DFT results

crystal & system & theory & optical absorption of the free-standing film at λ = 589 nm [%] & optical absorption of the free-standing film at λ = 193 nm [%] \\
\hline
Sn2SeTe & sheet & GGA-PBEsol & 15.51 & 6.659 \\